Calculated properties

r2SCAN gives a (010)-oriented surface of BaSi (Cmcm, No. 63) (remark: on (010), nearest to Ba and Si) a r2SCAN activation energy for NH3 dissociation from the gas phase of 0.21 eV, a r2SCAN NH3* dissociation barrier of 0.72 eV, an E_TS for NH3 dissociation in r2SCAN of 0.21 eV and a dissociative chemisorption energy of NH3 with fragments on neighbouring sites at the r²SCAN level of -0.87 eV.